Calculated properties

We ran HSE06 on r2SCAN geometries on an extra Sr atom in organosilicate glass (SiCOH) with one methyl group to three Si (charge +2, Fermi level at the gap centre, ⟨lowest-energy site⟩ averaged over the simulation cells) (remark: not checked against measurements; the glass is a bond-switching model) and found that its solution energy (against a free Sr atom) is -3.48 eV. When the reaction NO* → N* + O* on Al/Cu-terminated θ-CuAl2(101) is calculated with harmonic transition-state theory on rev-vdW-DF2 (remark: this method missed its lab check on barriers; the surface itself rearranges), the log10 of the backward rate constant in s⁻¹ (300 °C, per site at unit coverages) is -15.2. We ran r2SCAN+rVV10 on the band of the symmetric C-H stretch of CH3 bonded to Si (3 modes per cell) at the reacting site after the step SiMe3(NMe2) → SiMe3* + NMe2* on adsorbate-free GaAs(110) (1.4 nm² per periodic cell) (remark: the product may have lower forms) and found that its harmonic wavenumber (intensity-weighted mean) is 2991 cm-1, its anharmonic wavenumber (Morse estimate) is 2862 cm-1 and its harmonic wavenumber with D in place of H is 2147 cm-1. When Sb_Hf in HfSiO4 (hafnium(IV) silicate) in I41/amd (total magnetic moment 0 μB for q = -3 and 1 μB for q = -4) is calculated with HSE (remark: one charge is never the lowest (negative U); such energies were too low in their lab check), the vertical photoionization energy (electron release from charge -4) is 2.00 eV and the vertical emission energy if radiative (hole capture at charge -4) is 5.24 eV. We ran r2SCAN+rVV10 on an O atom (in Cl2HOTi; bonded to H and Ti, and to Ga of the surface) of the adsorbed product of the step O-TiCl3* + H2O → O-TiCl2(OH)* + HCl (earlier: TiCl4 binds at O-H and loses Cl as HCl) on amorphous InGaZnO4 surface at a coverage of 6.9 OH per nm² (θ = 0.86 nm⁻²) (remark: one small patch, and a learned potential made the glass; the surface is metastable, as it has a lower form; the product may have lower forms) and found that its bond length O-H is 0.96 Å, its bond length O-Ti is 2.00 Å, its bond length O-Ga (to the surface) is 1.92 Å and its height above the adsorbate-free surface's top heavy atom is 0.7 Å. We ran r2SCAN+rVV10 on a shorted metal-ferroelectric-metal structure of Pca2_1 Hf0.5Zr0.5O2(001) with Ti-terminated TiN(111) as top and bottom electrodes (8 cation planes thick, ordered alloy, rock-salt TiN strained to fit the film, abrupt single-domain model, polarization counted from cubic fluorite, polarized from bottom to top, with one added H atom between cation planes 1 and 2 from the bottom, one per 79 Å², neutral cell, planes counted from the interface that the polarization points away from) (remark: not checked against measurements; the defect may be spread over several sites; the film became distorted at an interface) and found that its defect-induced band shift relative to the Fermi level in cation plane 1 is 0.10 eV, its defect-induced band shift relative to the Fermi level in cation plane 2 is 0.00 eV, its defect-induced band shift relative to the Fermi level in cation plane 3 is 0.05 eV, its defect-induced band shift relative to the Fermi level in cation plane 4 is 0.04 eV, its defect-induced band shift relative to the Fermi level in cation plane 5 is 0.03 eV and its defect-induced band shift relative to the Fermi level in cation plane 6 is 0.01 eV. We ran r2SCAN+rVV10 on Ba- and Mo-codoped o-HfO2 (Pca2₁), Ba at 6.25% and Mo at 6.25% of the cation sublattice (cell and ions relaxed to zero stress, single Hf28Ba2Mo2O64 SQS cell) and found that its mean Bader charge of Hf is 2.73 e. When amorphous Ga-Zn-O with Ga:Zn = 1:1 (no defects introduced) is calculated with HSE06 on r2SCAN geometries (remark: such values missed their lab check; a learned potential made the glass), the mean size of the quadrupole coupling C_Q of ¹⁷O (mean over 8 quenched samples) is 4.37 MHz, the mean size of the quadrupole coupling C_Q of ¹⁷O (lowest of 8 quenched samples) is 4.22 MHz, the mean size of the quadrupole coupling C_Q of ¹⁷O (highest of 8 quenched samples) is 4.51 MHz, the scatter (1σ) of the mean size of the quadrupole coupling C_Q of ¹⁷O (over 8 quenched samples) is 0.09 MHz, the mean size of the quadrupole coupling C_Q of ⁶⁷Zn (mean over 8 quenched samples) is 22.4 MHz and the mean size of the quadrupole coupling C_Q of ⁶⁷Zn (lowest of 8 quenched samples) is 20.5 MHz. We ran HISS on a near-interface V_Ga for SiO2 on polar-face Al0.25Ga0.75N (site 5.8 Å inside Al0.25Ga0.75N from interface 1, where the metal face (0001) of Al0.25Ga0.75N meets SiO2, with 4 N nearest neighbours) (remark: one site in one model; the defect moves or rebonds away from this site; not converged with the cell's size; an unsure charge correction; a broken-symmetry spin state; the same calculation in HSE06 missed its lab check) and found that its effective correlation energy U (charge +2) is 0.24 eV. We ran LC-ωPBE-D3(BJ)/SMD//B3LYP-D4 on the aqueous oxidation of the Si-As bond of SiH2(OH)-AsH2 (a cluster model of arsenic-doped silicon) by H2O2 with F⁻ (3 additional explicit water molecules, 1 M preassociated etchant, stepwise oxidation) (remark: this method missed its lab check) and found that its Gibbs energy of the reactant complex relative to the separated reactants (25 °C) is 11.5 kJ/mol, its Gibbs energy of the first transition state relative to the separated reactants (Si-F forms, 25 °C) is 42.9 kJ/mol, its Gibbs energy of the first intermediate relative to the separated reactants (adduct, 25 °C) is 20.7 kJ/mol, its Gibbs energy of the second transition state relative to the separated reactants (Si-As breaks, 25 °C) is 31.0 kJ/mol, its Gibbs energy of the second intermediate relative to the separated reactants (with the bond broken and a new group on the center, 25 °C) is 23.2 kJ/mol and its Gibbs energy of the third transition state relative to the separated reactants (As-O forms, O-O breaks and 2 H transfers, 25 °C) is 100.9 kJ/mol. When a near-interface O vacancy with added NH, for a-Al2O3 on a-SiO2 (a-Al2O3 side of interface 1, d = 1.2 Å) is calculated with HSE (remark: one site in one model; the glass itself may hold the carrier; the passivant doesn't stay bonded at the defect; an unsure charge correction; this method missed its lab check), the transition level above valence band of amorphous Al2O3 (+4/+3) is 0.11 eV. When the B_Al-O_N associate in wurtzite aluminium nitride (charge 0, spin 1/2, about Cs symmetry, nucleus: B with 3 N at 1.59 to 1.60 Å and 1 Al at 2.46 Å, part of the defect and with the most spin) is calculated with r2SCAN on HSE06 geometries (remark: in a test radical the isotropic part was over 25% off the all-electron value), the isotropic ¹¹B hyperfine coupling a is 147 MHz and the axial ¹¹B hyperfine coupling b (A∥ = a + 2b) is 34.9 MHz. When the Al_Ti-H_i associate in tetragonal strontium titanium trioxide in I4/mcm (charge +1, spin 1/2, about C1 symmetry, nucleus: O with 1 H at 1.82 Å, 1 Al at 1.89 Å, 1 Ti at 2.22 Å and 3 Sr at 2.71 to 2.86 Å, 2.37 Å from the atom with the most spin) is calculated with PBEsol on HSE06 geometries (remark: some of the distortion may be the host's own), the isotropic ¹⁷O hyperfine coupling a is -24.4 MHz, the axial ¹⁷O hyperfine coupling b (A∥ = a + 2b) is -52.1 MHz, the quadrupole coupling eQVzz/h of ¹⁷O is -4.74 MHz and the net spin on the atom (in its Voronoi cell) is 0.346 electrons. When the (001) surface plane of NiGe (nickel monogermanide) in Pnma (MnP-type structure, axes b < a < c, 17.4 Å slab, cut between atomic planes 1.00 Å apart, with Ge outermost on both sides, reconstructed in a cell of 5.31 × 6.91 Å, for the Ge atom 0.10 Å below the outermost atom) is calculated with r²SCAN, the Bader charge is 0.12 e and the shortest Ge-Ni distance is 2.37 Å. When an In atom (bonded to 5 O; to 6 O without the defect; 3.34 Å from the defect) at interstitial H (charge -1; as a hydroxyl; nearest metals In at 2.7 Å, In at 2.7 Å, In at 2.9 Å, In at 3.3 Å and In at 3.3 Å) in amorphous In-Zn-O with In:Zn = 5:1 is calculated with r²SCAN (remark: such values missed their lab check, which had only other elements; a learned potential made the glass; metals trap two of the electrons, and in HSE06 such forms are almost never as stable as charge +1; includes a lasting rearrangement of the glass), the quadrupole coupling C_Q of ¹¹⁵In is -249 MHz and the field-gradient asymmetry η is 0.83. We ran r2SCAN+rVV10 on planar-constrained hexagonal h-AlN with 25% of the cations replaced by Be and 25% by Ti (cell and ions relaxed to zero stress, single Al24Be12Ti12N48 SQS cell) and found that its mean Bader charge of Al is 2.52 e, its mean Bader charge of Be is 1.74 e, its mean Bader charge of Ti is 2.04 e and its mean Bader charge of N is -2.21 e. When a Zn atom (bonded to 5 O; 3.57 Å from the defect) at interstitial H (charge -1; as H on metal; nearest metals Zn at 1.6 Å, Zn at 1.7 Å, In at 3.1 Å, In at 3.4 Å and Zn at 3.4 Å) in amorphous multicomponent oxide with In, Ga and Zn cations in a mole ratio of 5:1:6 is calculated with r²SCAN (remark: not checked against measurements; a learned potential made the glass; usually not the lowest form at this charge; includes a lasting rearrangement of the glass; without the cell's charged background, about 0.2 eV higher per unit of positive charge; with the core hole its sign may differ), the initial-state Zn 1s binding-energy shift (relative to its element's mean in the defect-free film) is -0.35 eV and the initial-state Zn 1s binding-energy shift (relative to the same atom without the defect) is -0.17 eV. We ran HSE06 ΔSCF on r2SCAN+rVV10 geometries on a surface Zr atom (bonded to 6 O; 1.3 Å below the adsorbate-free surface's top heavy atom) beside intact adsorbed GaMe3 on hydroxylated monoclinic ZrO2(-111) surface (4.5 bridging OH/nm²) (θ = 0.75 nm⁻²) (remark: its lab check passed, but had no case like this; its calibration, in a metal, may not carry over; a bond of the surface opens; less sure, as electrons probably drifted into a level that the hole pulls down; less sure for a transition metal in a compound) and found that its core-level Zr 3d5/2 binding energy (from the vacuum level of the adsorbate-free surface, calibrated to one measured line) is 186.54 eV. We ran RPBE at r2SCAN's lattice on the Ga_Ti-H_i associate in rutile titanium(IV) oxide in P42/mnm (charge 0, C1 symmetry, local vibrational mode: the 2nd highest of 2, a bend or wag of H across its bond to O) (remark: the perfect host has unstable modes in r2SCAN) and found that its harmonic wavenumber is 1037 cm-1. We ran rev-vdW-DF2 on platinum replacing one titanium atom 2.8 Å below the C54 TiSi2(131) surface terminated by silicon and titanium (lattice constants ordered a < b < c) (remark: this method missed its lab check on pure metals) and found that its substitution energy (Pt taken from solid Pt, Ti returned to solid Ti) is 1.11 eV and its segregation energy (from the like site 4.6 Å deep, negative if this site is favored) is 0.21 eV. When an N atom (bonded to N and O) of intact adsorbed N2O on non-crystalline HfO2 carrying 6.7 fluorine atoms per nm² of surface (θ = 0.84 nm⁻²) is calculated with r2SCAN ΔSCF on r2SCAN+rVV10 geometries (remark: not checked against measurements; one small patch, and a learned potential made the glass; the surface is metastable, as it has a lower form), the initial-state part of the N 1s shift (relative to N bonded to N and O in gaseous N2O) is 1.12 eV. When dysprosium-site cobalt in bixbyite dysprosia (lattice site of multiplicity 8 and Wyckoff letter a, bonded to 6 O, bond lengths averaging 2.28 Å) is calculated with r²SCAN (remark: this charge state isn't settled), the Bader charge of the Co atom (defect charge +3) is 1.80 e. When Ag on Si's site in 4H-SiC in P63mc (4H polytype, charge 0, spin 3/2, on the hexagonal site of Si, about C3v symmetry, nucleus: C with 3 Si at 1.85 Å and 1 Ag at 2.15 Å, 2.15 Å from the atom with the most spin, mean of 4 alike) is calculated with PBEsol on HSE06 geometries, the isotropic ¹³C hyperfine coupling a is 9.89 MHz, the axial ¹³C hyperfine coupling b (A∥ = a + 2b) is 10.4 MHz and the net spin on the atom (in its Voronoi cell) is 0.379 electrons. We ran r²SCAN on an O atom (bonded to 3 Ga; 3.79 Å from the defect) at an O vacancy holding one H (charge +1; as H on metal; the missing O was bonded to 3 Ga; nearest metals Ga at 1.6 Å, Ga at 2.8 Å, Ga at 2.9 Å, In at 3.1 Å and Ga at 3.5 Å) in amorphous In-Ga-O with In:Ga = 1:2 (remark: not checked against measurements; a learned potential made the glass; without the cell's charged background, about 0.2 eV higher per unit of positive charge; with the core hole its sign may differ) and found that its initial-state O 1s binding-energy shift (relative to its element's mean in the defect-free film) is 0.65 eV and its initial-state O 1s binding-energy shift (relative to the same atom without the defect) is 0.47 eV. We ran HSE06 on r2SCAN geometries on an O atom (bonded to 1 In and 2 Ga; 3.53 Å from the defect) at an O vacancy holding one H (charge -1; as H on metal; the missing O was bonded to 2 In, 1 Ga and 1 Zn; nearest metals In at 2.1 Å, Zn at 2.1 Å, Ga at 2.3 Å, In at 2.9 Å and Ga at 3.4 Å) in amorphous multicomponent oxide with In, Ga and Zn cations in a mole ratio of 2:3:1 (remark: such values missed their lab check; a learned potential made the glass; it may ionize in a larger cell; metals trap two of the electrons, and in HSE06 such forms are almost never as stable as charge +1) and found that its quadrupole coupling C_Q of ¹⁷O is 4.84 MHz. When La_Zr in ZrN (zirconium(III) nitride) in Fm-3m is calculated with r²SCAN, the Bader charge of La is 1.44 e, the magnetic moment of La is 0 μB, the relaxation volume is 10.6 Å³ and the shortest La-N distance is 2.45 Å. When gaseous ZrF (name: zirconium monofluoride) is calculated with G0W0@ωB97X-D3(BJ)//ωB97X-D3(BJ) (remark: not checked against measurements; a ground state's spin is unsure), the binding energy of occupied level 1 (counted from the highest, with levels of like energy grouped) is 6.6 eV, the binding energy of occupied level 2 (counted from the highest, with levels of like energy grouped) is 7.1 eV, the binding energy of occupied level 3 (counted from the highest, with levels of like energy grouped) is 7.9 eV, the binding energy of occupied level 4 (counted from the highest, with levels of like energy grouped) is 15.3 eV, the binding energy of occupied level 5 (counted from the highest, with levels of like energy grouped) is 15.7 eV and the binding energy of occupied level 6 (counted from the highest, with levels of like energy grouped) is 34.6 eV. We ran rev-vdW-DF2 on the band of the Si-O stretch of OH bonded to Si (mixed with the bend of OH bonded to Si; the lower in wavenumber of 2 such; one mode per cell) at the reacting site after the step O-HfCl2(OH)* + H2O → O-HfCl(OH)2* + HCl (earlier: HfCl4 binds at O-H and loses Cl as HCl, then H2O replaces the grafted group's Cl with OH, releasing HCl) on α-cristobalite SiO2(101) with a single-silanol density of 4.9 nm⁻² (1.6 nm² per periodic cell) (remark: not checked against measurements; the product may have lower forms) and found that its infrared intensity (per cell, field normal to the surface) is 50 km/mol. When an O atom (bonded to 4 Zn at 1.90 to 2.05 Å) in amorphous In-Zn-O with In:Zn = 1:3 (non-defective cell, melt-quench realization 7) is calculated with r²SCAN (remark: such values missed their lab check; a learned potential made the glass), the quadrupole coupling C_Q of ¹⁷O is 1.61 MHz and the field-gradient asymmetry η is 0.85. When V_O + N near the interface of a-Al2O3 on a-InGaZnO4 (a-Al2O3 side of interface 2, d = 2.0 Å) is calculated with r²SCAN (remark: one site in one model; a metastable level in HSE06; the glass itself may hold the carrier; the same calculation in HSE06 missed its lab check), the transition level above valence band of amorphous InGaZnO4 (+2/+1) is 0.44 eV. We ran DFT-LDA on wurtzite-structure AlN containing 16.7 at.% magnesium and 16.7 at.% titanium relative to total cations ((0001) thin film, in-plane biaxial strain +1%, one Al32Mg8Ti8N48 quasirandom supercell, homogeneous ferroelectric switching along the path through the planar h-BN-like configuration) (remark: the same calculation in r2SCAN+rVV10 missed its lab check; real films switch at far lower fields) and found that its intrinsic coercive field from the path's steepest slope (forward) is 16.3 MV/cm and its intrinsic coercive field from the path's steepest slope (backward) is 16.0 MV/cm. We ran r2SCAN+rVV10//rev-vdW-DF2 on SiH4* dissociation to SiH3* and H* on the Co/Si-terminated CoSi(100) surface at a preadsorbed PF3 coverage of 4.3 nm⁻² (slab cell with a surface area of 1.17 nm²) (remark: not checked against measurements; the slab's lower magnetic state isn't used) and found that its reaction energy (each species adsorbed separately) is -0.27 eV.